{"compound": "oxygen vacancy near the SiO2/Si(110) interface", "system": "5.0 Å into the amorphous SiO2 from interface 1, total charge 0, reaction: Si-Si + a free H atom → Si• + H-Si, or a bridge of H", "method": "LC-ωPBE + transition-state theory with a kT/h prefactor", "remark": "one path at one site in one model; not checked against measurements", "log10(k_f/s⁻¹) with zero-point energy correction at 125 °C": -7.5, "log10(k_f/s⁻¹) with zero-point energy correction at 400 °C": 1.1, "common logarithm of the zero-point-corrected back-reaction rate in s⁻¹ at 125 °C": -25.5, "common logarithm of the zero-point-corrected back-reaction rate in s⁻¹ at 400 °C": -9.6}
{"compound": "amorphous SiOₓ with x = 1.75 (modelled as Si40O70)", "system": "reaction Si-O + HCl → Si-Cl + H-O of one molecule with one Si-O bond, at one 1.64 Å bond picked for a low product, with the attacked Si bonded to 3 O and 1 Si, and the leaving O to 2 Si at an angle of 139° to the bond", "method": "PBE0-D3(BJ) on r2SCAN+rVV10 geometries", "remark": "the same calculation in r2SCAN+rVV10 missed its lab check on reaction energies; the glass is a bond-switching model", "ΔE_rxn (vs. free molecule + empty glass, negative = favourable) [eV]": -0.33}
{"compound": "product complex of the gas-phase protolysis MoF6 + CH3C(O)OH → Mo(CH3C(O)O)F5 + HF", "system": "calculated as a singlet", "method": "PBE0-D3(BJ)//ωB97X-D3(BJ)", "remark": "not checked against measurements", "enthalpy relative to the separated reactants at 298 K [kJ/mol]": 4.8}
{"compound": "wurtzite Zn0.67Mg0.33O containing 4.17 at.% strontium relative to total cations", "system": "fully relaxed, one Zn30Mg16Sr2O48 SQS, uniform switching through the layered hexagonal (P6_3/mmc) structure", "method": "r2SCAN+rVV10", "remark": "not checked against measurements", "transition-state energy for polarization switching, relative to the initial polar state [meV per formula unit]": 60.0, "reaction energy of polarization switching, E_final − E_initial, without dopant rearrangement [meV per formula unit]": 0.9, "ferroelectric polarization P_s along c, half of the total reversal 2P_s [μC cm⁻²]": 79.6}
{"compound": "α-aluminum(III) oxide", "system": "Ga–H complex (Ga_{Al}–H_{i}), total magnetic moment 0 μB for q = +1 and 1 μB for q = 0, metastable configuration at q = +1", "method": "HSE06 hybrid DFT", "remark": "one charge is never the lowest (negative U); such values missed their lab check", "ΔE_rel at q = +1, initial geometry q = 0 [eV]": 4.33}
{"compound": "β-Si3N4(0001) surface terminated with 6.0 NH2 and 6.0 NH per nm²", "system": "band of the Si-N stretch of NH2 bonded to Si (mixed with the motion of the slab's own bonds; 4 modes per cell) at the reacting site before the step N-H* + HfCl4 → N-HfCl3* + HCl, simulation cell of 1.5 nm²", "method": "rev-vdW-DF2", "average bond length for the stretching mode [Å]": 1.741}
{"compound": "elementary step CH2N* → CH2* + N* on the Al/Cu-terminated θ-CuAl2(101) surface", "method": "harmonic transition-state theory on r2SCAN+rVV10//rev-vdW-DF2", "remark": "the same calculation in rev-vdW-DF2 missed its lab check on barriers", "base-10 logarithm of the forward reaction rate constant in s⁻¹ at 200 °C": -0.3, "base-10 logarithm of the forward reaction rate constant in s⁻¹ at 300 °C": 2.2, "base-10 logarithm of the forward reaction rate constant in s⁻¹ at 400 °C": 3.9}
{"compound": "zirconium(IV) silicate (ZrSiO4)", "space_group": "I41/amd", "system": "F–H complex (F_{O}–H_{i}), charge +1, spin 1/2, about C1 symmetry, nucleus: O with 1 Si at 1.61 Å and 2 Zr at 2.12 to 2.20 Å, 2.12 Å from the atom with the most spin", "method": "HSE06 hybrid DFT", "remark": "this charge is never the stable one", "oxygen-17 hyperfine interaction tensor eigenvalue closest to zero [MHz]": 0.38, "¹⁷O principal hyperfine coupling constant (middle by magnitude) [MHz]": 9.36, "largest-magnitude principal value of the ¹⁷O hyperfine tensor [MHz]": 9.84, "core-polarization contribution to the ¹⁷O isotropic hyperfine coupling constant [MHz]": 1.42}
{"compound": "GaAs(110) surface carrying 13.3 adsorbed fluorine atoms per nm², with no adsorbates beforehand", "system": "reaction F(g) → F(surface), cell area 1.35 nm²", "method": "RPBE//r2SCAN+rVV10", "remark": "r2SCAN+rVV10 missed its lab check on metals; a rebuilt layer, which a real surface needn't reach", "average reaction energy from zero to this coverage [eV]": -4.01}
{"compound": "one adsorbed Zr atom on the bare (10-10) surface of AlN", "method": "r2SCAN+rVV10", "remark": "this method missed its lab check on barriers; assumes that the spin changes freely along the path", "adatom migration barrier for hopping in the second most favourable direction [eV]": 2.786}
{"compound": "glassy HfO2", "system": "reaction Hf-O + H2S → Hf-SH + H-O of one molecule with one Hf-O bond, single 2.12 Å bond picked for low TS energy, attacked Hf 7-fold coordinated by O, leaving O 3-fold coordinated by Hf with its other bonds at 103° and 141° to this one", "method": "r2SCAN+rVV10", "remark": "not checked against measurements; a learned potential made the glass; other bonds change too; the search is unsure in glasses with a metal", "energy of the molecular precursor state relative to the gas-phase molecule plus the empty glass [eV]": 0.33}
{"compound": "cubic zinc monoselenide", "system": "Al incorporated on the Zn sublattice, q = +1", "method": "HSE06 (partly with r2SCAN force constants) + T-matrix", "remark": "not checked against measurements; the defect's scattering is probably a little low; a charged defect's resonance can depend on the cell's size", "lowest resonance frequency in phonon scattering from the phase shifts, including broad resonances [THz]": 3.0}